Simulation summary

Formula, Space group, Case, Functional, Remark, Result
polar Pca2₁ Hf0.5Zr0.5O2 with cation-site fractions of 3.12% Y and 3.12% P, -, "stress-free, one quasi-random Hf15Zr15YPO64 cell", HSE06 hybrid DFT, not checked against measurements, lattice constant a 5.274 Å; lattice constant b 5.054 Å; lattice constant c 5.093 Å
clean (-111)-oriented monoclinic ZrO2 surface, -, "surface O atom (bonded to 2 Zr, and to Si of the adsorbate; 0.1 Å above the adsorbate-free surface's top heavy atom) beside reacted SiMeCl3 (split into CH3Cl2Si (on O and Zr) and Cl (on Zr)), coverage 0.75 per nm²", r2SCAN ΔSCF on r2SCAN+rVV10 geometries, "its lab check passed, but had no case like this; other products may be lower", "core-level O 1s binding energy (from the vacuum level of the adsorbate-free surface, calibrated to one measured line) 536.57 eV; core-level O 1s binding-energy shift (relative to the substrate's own line) 1.42 eV; initial-state part of the O 1s shift (relative to the substrate's own line) 0.62 eV; final-state (screening) part of the O 1s shift (relative to the substrate's own line) 0.80 eV"
clean Pd(111) surface, -, "N atom (in C6H18N3Ti; bonded to 2 C and Ti, and to Pd of the surface; one of 2 alike) of the adsorbed product of the step Ti(NMe2)4 → Ti(NMe2)3* + NMe2*, coverage 0.95 per nm²", r2SCAN on r2SCAN+rVV10 geometries, the product may have lower forms, "Bader charge of N (ground state) -1.18 e; Bader charge of N (with the core hole, counting its charge) -1.18 e; adsorbate's gain of Bader electrons with the core hole (which overstates the charge transfer) 0.72"
alpha-GaN, -, "Li_Ga–F_i pair, net spin 0 μB at charge -1 and 1 μB at charge -2", DD-r2SCAN, a lower electronic state was found; such values missed their lab check, vertical photoionization energy (electron release from charge -2) 3.62 eV; vertical emission energy if radiative (hole capture at charge -2) 0.07 eV
cubic W, "Im-3m, No. 229", "freestanding 1.12-nm-thick (110)-oriented thin film, 5 atomic layers, with 7 H atoms/nm² adsorbed in an ordered layer on the top face, 300 K, current along [1-1-1]", RPBE on rescaled r2SCAN geometries, not checked against measurements, ballistic conductance per width (Fermi level shifted by -0.2 eV) 13.1 G₀/nm; ballistic conductance per width (Fermi level shifted by -0.1 eV) 14.3 G₀/nm; ballistic conductance per width (Fermi level shifted by +0.1 eV) 15.8 G₀/nm; ballistic conductance per width (Fermi level shifted by +0.2 eV) 16.4 G₀/nm
hexagonal La2O3, -, "Ge_La–Ge_La pair, charge +1, spin 1/2, about C1 symmetry, nucleus: O with 1 Ge at 1.87 Å and 5 La at 2.76 to 3.03 Å, 1.87 Å from the atom with the most spin", HSE06 hybrid DFT, this charge is never the stable one, isotropic ¹⁷O hyperfine coupling a -48.7 MHz; axial ¹⁷O hyperfine coupling b (A∥ = a + 2b) -22.2 MHz; quadrupole coupling eQVzz/h of ¹⁷O -4.59 MHz; field-gradient asymmetry η 0.01; net spin on the atom (in its Voronoi cell) 0.136 electrons; net s spin on the atom (in its PAW sphere) 0.006 electrons
reaction of adsorbed cyclopentadienyl to give adsorbed CHCHCHCHCH on the (111) surface of platinum, -, -, optB88-vdW//rev-vdW-DF2, not checked against measurements, reaction energy (each species adsorbed separately) 0.42 eV
am-Ga2O3, -, "Ga atom (bonded to 4 O at 1.83 to 1.91 Å) (the lower in coupling of 2 such), defect-free, quenched sample 5", r2SCAN with semicore states, such values missed their lab check; a learned potential made the glass, quadrupole coupling C_Q of ⁷¹Ga -30.8 MHz
otherwise hydrogen-covered germanium (110) surface, -, "reaction F* + H* → HF(g) (recombinative desorption) at two bonded surface atoms (Ge-F and Sn-H), 1.36 nm² cell", HSE06-D3(BJ)//r2SCAN+rVV10, not checked against measurements, "reaction energy (to the separated products) 1.23 eV; reaction energy (to the adsorbed products, before desorption) 0.93 eV; desorption energy of the gaseous product 0.30 eV"
SiH3SiH2SiH2 adsorbed on Br-precovered (7.9 nm⁻²) Si-terminated TaSi2(10-12), -, 1.53 nm² cell, optB88-vdW//rev-vdW-DF2, "the same calculation in rev-vdW-DF2 missed its lab check on clean surfaces; the surface itself rearranges; the layer rearranges into a higher form than its reference, and a lower one may exist; the layer has a lower arrangement that the search missed; may include a further rebuilding of the surface", formation energy (against SiH4(g) and H2(g)) -0.03 eV
cubic Al, "Fm-3m, No. 225", "randomly distributed substitutional Zn on Al sites, 25.0 per 100 lattice sites", r2SCAN on PBEsol geometries, -, density of states at the Fermi level 0.35 states/(eV atom)
"aqueous HF2⁻-mediated cleavage of Si-O in SiF3-OAl(OH)3⁻, a cluster mimicking Al silicate", -, "3 further explicit waters, etchant at 1 mol/L, associative path", LC-ωPBE-D3(BJ)/SMD//B3LYP-D4, "this method missed its lab check; continuum solvation is poor at so high a charge; another path, with a much lower barrier, may be taken instead; the metal has fewer neighbors than in many solids, so may react far more easily than its film; the metal may hold too few waters; forms with a further bridge, which can be much lower, were left out", "Gibbs energy barrier at 25 °C (largest rise from the reactants or any minimum reached first) 41.1 kJ/mol; log10 of the Eyring rate per bond in s⁻¹ (25 °C, 1 mol/L of etchant) 5.6"
amorphous SiO2 with a surface OH density of 4.1 nm⁻², -, "P atom (in ClP; bonded to Cl, and to 2 O of the surface) of the adsorbed product of the step O-H* + O-PCl2* → (O)2PCl* + HCl (earlier: PCl3 binds at O-H and loses Cl as HCl), coverage 0.69 per nm²", r2SCAN ΔSCF on r2SCAN+rVV10 geometries, "its lab check passed, but had no case like this; one small patch, and a learned potential made the glass; the surface is metastable, as it has a lower form; the product may have lower forms", "core-level P 2p3/2 binding energy (from the vacuum level of the adsorbate-free surface, calibrated to one measured line) 139.30 eV"
"fluorinated monoclinic HfO2(001), with 7.6 bridging F per nm², then modified (O replaced by 2 F: 0.9 per nm²)", -, "recoil ejection of HfF from the surface, kick along the outward normal to the group HfF as a whole, which has 3 Hf-O and 3 Hf-F bonds to the surface and whose Hf lies 1.70 Å below the highest atom, 1.06 nm² cell at 0 K", r2SCAN molecular dynamics, not checked against measurements, outward kinetic energy left to the HfF4 once it has escaped (estimated after a recoil of 16.59 eV) 3.41 eV; outward kinetic energy left to the HfF4 once it has escaped (estimated after a recoil of 17.77 eV) 4.88 eV; outward kinetic energy left to the HfF4 once it has escaped (estimated after a recoil of 29.61 eV) 17.05 eV
cubic CoAl, "Pm-3m, No. 221", "in tension along [110], other stresses relaxed", DFT (PBEsol), not checked against measurements; in r2SCAN an instability sets in before the peak, engineering tensile strain at the peak stress 25 %
diamond cubic Si, Fd-3m, "Bi on Si's site next to interstitial Si, charge 0, spin 1/2, about Cs symmetry, nucleus: Si with 4 Si at 2.29 to 2.45 Å and 1 Bi at 3.06 Å, part of the defect, 3.06 Å from the atom with the most spin", PBEsol on HSE06 geometries, the isotropic part lacks core polarization, isotropic ²⁹Si hyperfine coupling a -7.47 MHz; axial ²⁹Si hyperfine coupling b (A∥ = a + 2b) -6.15 MHz